First-principles data

rev-vdW-DF2 on r2SCAN+rVV10 geometries gives the reaction Si-O + H2S → Si-SH + H-O of one molecule with one Si-O bond in non-crystalline Si<sub>2</sub>N<sub>2</sub>O (one typical bond, r = 1.64 Å, θ(Si–O–Si) = 114°, nearest neighbors of attacked Si: 1 O and 3 N, of leaving O: 2 Si) (remark: the same calculation in r2SCAN+rVV10 missed its lab check on reaction energies; a learned potential made the glass; other bonds change too; the attacked bond doesn't fully break) an energy of reaction from the separated gas molecule and glass, negative when energetically favored of 2.61 eV.

PBEsol on HSE06 geometries predicts that a F-on-O substitution complexed with a La-on-Zr substitution in HZO (Pc, monoclinic) (polar orthorhombic phase, Hf and Zr in alternate (001) planes, charge +1, spin 1/2, on the O site with 2 Hf and 1 Zr at a mean 2.11 Å, about C1 symmetry, nucleus: Zr with 7 O at 2.02 to 2.29 Å, 2.12 Å from the atom with the most spin) (remark: a lower, rearranged state exists) has a ⁹¹Zr quadrupole coupling constant C<sub>Q</sub> of 41.9 MHz and a spin density integrated over the atom's Voronoi cell of -0.009 electrons.

LAK on r2SCAN geometries predicts that cubic In<sub>2</sub>O<sub>3</sub> (space group Ia-3) in which Nb replaces 1.56% of the In atoms (4.8×10²⁰ cm⁻³) (charge-neutral periodic doping, site bonded to 6 oxygen atoms, cell fixed to the undoped r2SCAN lattice, dopant site symmetry 2, no spin-orbit interaction) (remark: not checked against measurements) has a shift of the valence band maximum on doping, referenced to the host atomic cores of -0.033 eV, a fraction of spectral weight preserved at the valence band edge of 92 %, a fraction of the valence band edge state on niobium of 0.0 %, a change in CBM energy due to doping, with the host atom cores as reference of 0.003 eV, a band-unfolding weight of the CBM state of 99 % and a fraction of the conduction band edge state on niobium of 0.3 %.

RPBE on rescaled r2SCAN geometries gives vacancy-trapped chlorine in hafnium (P6<sub>3</sub>/mmc, hexagonal) (equilibrated vacancies, P_HCl = P_H<sub>2</sub> = 1 bar, provided no compound phase forms) (remark: not checked against measurements) a log10 of the chlorine solubility (atoms per host atom) at 100 °C of -30.7, a log10 of the chlorine solubility (atoms per host atom) at 400 °C of -18.9 and a log10 of the chlorine solubility (atoms per host atom) at 800 °C of -13.3.